Calculated properties

compound; space group; case; theory; remark; result
GeSiO₄; Cmmm; (100)-plane biaxial strain: +2%, cell clamped out of plane; PBEsol; -; "lowest optical phonon at the zone centre (negative if imaginary) 193.6 cm⁻¹; mean electronic relative permittivity 4.049"
Al₂PAs; P3m1; (0001)-plane biaxial strain: +3.6%, cell clamped out of plane; PBE; -; "lowest optical phonon at the zone centre (negative if imaginary) 92.00 cm⁻¹; mean electronic relative permittivity 9.112"
Hf2ZrTiO8; P-42m; +1.5% biaxial strain in the (001) plane; PBEsol; -; lowest optical phonon at the zone centre (negative if imaginary) 100.2 cm⁻¹
Sn₂SrCaO₆; P4/mmm; pressurized to 4 GPa; PET-OMAD-S (machine-learned potential); -; lowest optical phonon at the zone centre (negative if imaginary) -213.8 cm⁻¹
HfZr3O8; C222; +3% biaxial strain in the (100) plane; LDA; -; "lowest optical phonon at the zone centre (negative if imaginary) 92.05 cm⁻¹; mean electronic relative permittivity 4.402; long-wavelength refractive index (mean over directions) 2.098"
lonsdaleite Ge; -; biaxially strained by -2% in the (0001) plane; Tersoff (force field); -; lowest optical phonon at the zone centre (negative if imaginary) 115.4 cm⁻¹
K₄SbNbO₆; P3; -; PBE; -; lowest optical phonon at the zone centre (negative if imaginary) 52.79 cm⁻¹
In₂SeS; P6̄m2; -; PBE+D3(BJ); -; lowest optical phonon at the zone centre (negative if imaginary) 20.77 cm⁻¹
ZnPbSeTe; R3m; -; PET-OMAD-S (machine-learned potential); -; lowest optical phonon at the zone centre (negative if imaginary) 50.76 cm⁻¹
AlTc₂; I4/mmm; -; optB88-vdW; -; lowest optical phonon at the zone centre (negative if imaginary) 253.5 cm⁻¹
SnSiO₄; I4̄; -; PBE; -; lowest optical phonon at the zone centre (negative if imaginary) 120.4 cm⁻¹
hcp Co; -; (0001)-plane biaxial strain: +1.6%, cell clamped out of plane; PBE; -; lowest optical phonon at the zone centre (negative if imaginary) 144.7 cm⁻¹
zinc-blende CdSe; -; (001)-plane biaxial strain: +2%, cell clamped out of plane; MACE-MPA-0 (machine-learned potential); -; lowest optical phonon at the zone centre (negative if imaginary) 134.9 cm⁻¹
HgSnSeTe; R3m; -; rVV10; -; lowest optical phonon at the zone centre (negative if imaginary) 57.40 cm⁻¹
GaAlNP; P3m1; -2.4% uniaxial strain along [11-20]; PET-OMat-S (machine-learned potential); -; lowest optical phonon at the zone centre (negative if imaginary) 111.5 cm⁻¹
δ-YH2; Fm-3m; -; r²SCAN; doubtful; lowest optical phonon at the zone centre (negative if imaginary) 923.9 cm⁻¹
ZnMgO₂; P3m1; biaxially strained by +2% in the (0001) plane; PBEsol+D3; doubtful: it relaxed to a cell whose proportions differ from the given one's by over 8%; lowest optical phonon at the zone centre (negative if imaginary) 179.5 cm⁻¹
KNbO3; Pm-3m; +1% biaxial strain in the (001) plane; MACE-MPA-0 (machine-learned potential); -; lowest optical phonon at the zone centre (negative if imaginary) -264.4 cm⁻¹
orthorhombic W₂C; -; -; PET-OMat-S (machine-learned potential); -; lowest optical phonon at the zone centre (negative if imaginary) 102.1 cm⁻¹
Ga₃PSb₂; Imm2; biaxially strained by -3.6% in the (010) plane; MACE-MPA-0 (machine-learned potential); -; lowest optical phonon at the zone centre (negative if imaginary) 56.90 cm⁻¹
L12 Ag₃Mg; Pm3̄m; biaxially strained by +1% in the (001) plane; MACE-MPA-0 (machine-learned potential); -; lowest optical phonon at the zone centre (negative if imaginary) 87.89 cm⁻¹
Bi₄CdZnSe₈; C2; -; PET-MAD-S 1.6 (machine-learned potential); -; lowest optical phonon at the zone centre (negative if imaginary) -46.53 cm⁻¹
MoW₃O₁₂; Pmm2; biaxially strained by +0.8% in the (001) plane; PBEsol; -; lowest optical phonon at the zone centre (negative if imaginary) -256.4 cm⁻¹
LiAg2Ge; Fm-3m; -; PBE; -; lowest optical phonon at the zone centre (negative if imaginary) 88.12 cm⁻¹
BaCaZr2O6; Pmm2; -; rigid-ion Morse (force field); -; lowest optical phonon at the zone centre (negative if imaginary) 88.08 cm⁻¹
CaF₂; Fm3̄m; biaxially strained by +1% in the (001) plane; PBEsol; -; lowest optical phonon at the zone centre (negative if imaginary) 243.7 cm⁻¹
monoclinic NiP2; C2/c; -1.6% biaxial strain in the (100) plane; MACE-MPA-0+D3(BJ) (machine-learned potential); -; lowest optical phonon at the zone centre (negative if imaginary) 167.4 cm⁻¹
PbSn3S4; R-3m; -; MACE-MPA-0 (machine-learned potential); -; lowest optical phonon at the zone centre (negative if imaginary) -32.71 cm⁻¹
Al4SbP3; P-43m; +2% uniaxial strain along [001]; MACE-MPA-0+D3(BJ) (machine-learned potential); -; lowest optical phonon at the zone centre (negative if imaginary) 97.81 cm⁻¹
TiO₂; Pnma; applied [100]–[001] shear of +1.5%; PET-OMat-S (machine-learned potential); -; lowest optical phonon at the zone centre (negative if imaginary) 24.30 cm⁻¹
AgTiCo₂; Pmm2; -; EAM (force field); doubtful: it relaxed to a cell whose proportions differ from the given one's by over 8%; lowest optical phonon at the zone centre (negative if imaginary) 92.29 cm⁻¹
3R-MoS₂; R3m; biaxially strained by -1.5% in the (0001) plane; SevenNet-l3i5+D3(BJ) (machine-learned potential); -; lowest optical phonon at the zone centre (negative if imaginary) 249.6 cm⁻¹